Co2NiAg in Pmm2; LDA; calculated band-gap energy 0.0 eV
BN in Fmm2, -2.4% biaxial strain in the (010) plane; HSE06@PBE; calculated band-gap energy 4.7 eV [measured: unstrained BN (hexagonal, P63/mmc): band gap 5.9 eV]